{"formula": "CaV3O7", "sg": "Pnma", "xc": "r²SCAN+U", "energy of formation [eV per atom]": -2.72}
{"formula": "Sr3ZnAs2O9", "sg": "P-3m1", "xc": "DFT (r2SCAN)", "energy of formation [eV per atom]": -2.21}
{"formula": "Mg4Pd3", "sg": "R-3", "xc": "DFT (r2SCAN)", "energy of formation [eV per atom]": -0.62}
{"formula": "TiGeO4", "sg": "P-421m", "xc": "DFT (r2SCAN)", "energy of formation [eV per atom]": -2.52}
{"formula": "sillenite Bi12TiO20", "xc": "DFT (r2SCAN)", "energy of formation [eV per atom]": -1.49}
{"formula": "orthorhombic MgSiO3 perovskite", "xc": "r²SCAN+U", "energy of formation [eV per atom]": -2.96, "experiment": "formation enthalpy -1445.1 kJ/mol (perovskite, 298.15 K)"}
{"formula": "Ca6Co3FeO12", "sg": "C2", "xc": "r²SCAN+U", "energy of formation [eV per atom]": -2.44}
{"formula": "Fe3Rh4Al", "sg": "P4/mmm", "xc": "DFT (r2SCAN)", "energy of formation [eV per atom]": -0.47}
{"formula": "KGe2N3", "sg": "Cmc21", "xc": "r²SCAN+rVV10", "energy of formation [eV per atom]": -0.32}
{"formula": "CoScCl", "sg": "P-3m1", "xc": "r²SCAN+rVV10", "energy of formation [eV per atom]": -1.21}
{"formula": "Ba6ZrS8", "sg": "Fm-3m", "xc": "DFT (r2SCAN)", "energy of formation [eV per atom]": -2.30}
{"formula": "Dy3FeSi2", "sg": "Pnma", "xc": "DFT (r2SCAN)", "energy of formation [eV per atom]": -0.61}